Calculated properties

ZrCu₂Cd in Fm3̄m | DFT (LDA) | calculated band gap 0.00 eV
iron(II) telluride in Cmme, +1.2% biaxial strain in the (001) plane | rev-vdW-DF2 | lattice constant a 5.247 Å | b-axis lattice constant 5.428 Å | cell parameter along the c axis 6.223 Å | mass density 6.875 g/cm3 | mean nearest-neighbour (NN) spacing 2.535 Å | shortest bond length from Te to its first coordination sphere 2.535 Å; vs measured: unstrained FeTe (P4/nmm): density 6.8 g/cm³
MgGeZnO₃ in P3m1 | DFT-PBEsol (remark: without LO-TO splitting) | highest Γ-point phonon frequency 577 cm^-1
Al6AsSb5 in P3m1 | SevenNet-0 (machine-learned potential) (remark: without LO-TO splitting) | highest Γ-point phonon frequency 306 cm^-1
ordered Cd₀.₆Hg₀.₂Zn₀.₂S in Cm | Stillinger-Weber (force field) | Voigt–Reuss–Hill shear modulus 33.31 GPa | Hill-averaged Young's modulus 85.27 GPa | νH 0.280 | isotropic aggregate VP 4.524 km/s | isotropic aggregate VS 2.501 km/s | Debye temperature ΘD from the average sound velocity 288.4 K
CoNi₂Si₆ in Immm, +1.5% biaxial strain in the (001) plane | GFN1-xTB (tight binding) | E_strain 3.062 meV/atom | mean in-plane normal stress in the tension-positive convention 1.826 GPa
Al4AsSb3 in Cm, -1.5% biaxial strain in the (010) plane | DFT-PBEsol | CBM effective mass 0.27 m₀
InAlPSb in Pmm2, +1% biaxial strain in the (001) plane | revPBE+D3(BJ) | E_strain 1.334 meV/atom | mean in-plane normal stress in the tension-positive convention 0.812 GPa